Calculated properties

In5Se8 (space group I-4m2), substitutional lead impurity at the indium site (6-fold site), 1-in-10 replacement by optB88-vdW (remark: doubtful: the average over energy may be far from the value at the Fermi level itself, and can even change the other way) → density of states within about 0.4 eV of the Fermi level 0.628 states/eV per atom